Computed values

Compound, Space group, System, Theory, Remark, Result
NbW3S3Se5, Pm, +3.6% biaxial strain in the (001) plane, DFT (LDA), -, density of states N(E) averaged over approximately E_F ± 0.4 eV 0.240 states/eV per atom
Ti6SeS5, P-6m2, (0001) plane strained biaxially by +0.75%, DFT-PBEsol, -, density of states N(E) averaged over approximately E_F ± 0.4 eV 0.600 states/eV per atom; total energy per atom referenced to zero strain 1.108 meV atom⁻¹; half-trace of the in-plane stress tensor (compression negative) 1.766 GPa
SnMo2TiS8, C2/m, "(001) biaxial strain, ε_∥ = +1.6%, ε_⊥ = 0", DFT-PBE, -, density of states N(E) averaged over approximately E_F ± 0.4 eV 0.509 states/eV per atom; total energy per atom referenced to zero strain 2.971 meV atom⁻¹; half-trace of the in-plane stress tensor (compression negative) 1.607 GPa
AlB2Sb3, P-3m1, -, DFT (LDA), -, density of states N(E) averaged over approximately E_F ± 0.4 eV 0.365 states/eV per atom
Pt4B3, C2/c, -, DFT-PBEsol, -, density of states N(E) averaged over approximately E_F ± 0.4 eV 0.232 states/eV per atom
AuAg9In2, P4/mmm, -1.2% biaxial strain in the (100) plane, DFT-PBEsol, doubtful, density of states N(E) averaged over approximately E_F ± 0.4 eV 0.260 states/eV per atom; total energy per atom referenced to zero strain 2.445 meV atom⁻¹
SnZrNb2S8, P3m1, +1.6% biaxial strain in the (0001) plane, GFN1-xTB (tight binding), doubtful: it relaxed to a cell whose proportions differ from the given one's by over 8%, density of states N(E) averaged over approximately E_F ± 0.4 eV 0.762 states/eV per atom; total energy per atom referenced to zero strain 3.456 meV atom⁻¹; half-trace of the in-plane stress tensor (compression negative) 1.534 GPa
V3Ta5N8, Fmm2, "[001], [100] shear strain component = +3.38%", DFT-r2SCAN, -, density of states N(E) averaged over approximately E_F ± 0.4 eV 0.096 states/eV per atom; total energy per atom referenced to zero strain 8.539 meV atom⁻¹; shear stress σ_s 8.037 GPa
AuCoTe4, P21/c, -, DFT-PBEsol, -, density of states N(E) averaged over approximately E_F ± 0.4 eV 0.515 states/eV per atom
Hf2CN, Cm, -, DFT (LDA), -, density of states N(E) averaged over approximately E_F ± 0.4 eV 0.224 states/eV per atom
Ir2RuWO8, Cmmm, "(010) biaxial strain, ε_∥ = +1%, ε_⊥ = 0", DFT-PBE, -, density of states N(E) averaged over approximately E_F ± 0.4 eV 0.423 states/eV per atom; half-trace of the in-plane stress tensor (compression negative) 6.476 GPa
LuBa2Cu3O6, P4/mmm, -, DFT (LDA), doubtful, density of states N(E) averaged over approximately E_F ± 0.4 eV 0.226 states/eV per atom
Mo2Ba3O7, I4/mmm, -, DFT-PBE, -, density of states N(E) averaged over approximately E_F ± 0.4 eV 0.375 states/eV per atom
Ca2IrO4, Cmce, -, rSCAN, -, density of states N(E) averaged over approximately E_F ± 0.4 eV 0.483 states/eV per atom
ordered W0.75Mo0.25Si2, C2/m, pressurized to 2.5 GPa, DFT-PBEsol, -, density of states N(E) averaged over approximately E_F ± 0.4 eV 0.124 states/eV per atom
chromium(IV) oxide (CrO2), P42nm, -, LAK, not the ground state, density of states N(E) averaged over approximately E_F ± 0.4 eV 0.477 states/eV per atom; largest local magnetic moment (spin contribution) 2.158 μB
PdCo2TiSi8, P4/mmm, -, DFT-PBE, -, density of states N(E) averaged over approximately E_F ± 0.4 eV 0.327 states/eV per atom
NbSiC2, Cm, -, rVV10, -, density of states N(E) averaged over approximately E_F ± 0.4 eV 0.263 states/eV per atom
Ge2SbGaTe5, P3m1, "P3m1-ordered, unlike-pair fraction 40%", DFT (LDA), -, density of states N(E) averaged over approximately E_F ± 0.4 eV 0.332 states/eV per atom; configurational energy relative to the ordered P3m1 structure containing 20% unlike pairs 3.064 meV atom⁻¹
Ni3La7, P63mc, (10-10) plane strained biaxially by +2%, DFT-PBE, -, density of states N(E) averaged over approximately E_F ± 0.4 eV 1.176 states/eV per atom; total energy per atom referenced to zero strain 3.677 meV atom⁻¹; half-trace of the in-plane stress tensor (compression negative) 1.095 GPa
Hg2Pt2O7, Fd-3m, +2% uniaxial deformation along [001], DFT-PBE, doubtful, density of states N(E) averaged over approximately E_F ± 0.4 eV 0.505 states/eV per atom
LaFe4P12, Im-3, +1% biaxial strain in the (001) plane, MS2, doubtful, density of states N(E) averaged over approximately E_F ± 0.4 eV 0.276 states/eV per atom
SnVS4, P2/m, (100) plane strained biaxially by +1.5%, PBE+D3(BJ), not the ground state, density of states N(E) averaged over approximately E_F ± 0.4 eV 0.533 states/eV per atom; largest local magnetic moment (spin contribution) 0.808 μB; total energy per atom referenced to zero strain 4.078 meV atom⁻¹; half-trace of the in-plane stress tensor (compression negative) 2.122 GPa
ScB5N6, P-6m2, -, optB88-vdW, -, density of states N(E) averaged over approximately E_F ± 0.4 eV 0.116 states/eV per atom
Zr2HfCo6Si6, C2/m, -, DFT-r2SCAN, -, density of states N(E) averaged over approximately E_F ± 0.4 eV 0.493 states/eV per atom
VMo3S4Se4, P3m1, -, r2SCAN+rVV10, -, density of states N(E) averaged over approximately E_F ± 0.4 eV 0.075 states/eV per atom; degree of spin polarisation around E_F -31.38 %; largest local magnetic moment (spin contribution) 0.993 μB
Sn2Ge3Si7, Cm, -1.5% uniaxial deformation along [001], DFT (LDA), -, density of states N(E) averaged over approximately E_F ± 0.4 eV 0.159 states/eV per atom
ZrAl4C4, P-3m1, pressurized to 4 GPa, DFT-r2SCAN, -, density of states N(E) averaged over approximately E_F ± 0.4 eV 0.105 states/eV per atom
Mo2WNbSe8, Imm2, -, GFN1-xTB (tight binding), -, density of states N(E) averaged over approximately E_F ± 0.4 eV 0.304 states/eV per atom
TiMoSi4, Cmme, -, DFT-r2SCAN, doubtful, density of states N(E) averaged over approximately E_F ± 0.4 eV 0.325 states/eV per atom
V2PBr, Amm2, pressurized to 2.5 GPa, DFT-PBE, -, density of states N(E) averaged over approximately E_F ± 0.4 eV 0.718 states/eV per atom; degree of spin polarisation around E_F 13.34 %; largest local magnetic moment (spin contribution) 0.703 μB
rock-salt hafnium(III) nitride, Fm-3m, -, DFT-PBEsol, -, density of states N(E) averaged over approximately E_F ± 0.4 eV 0.286 states/eV per atom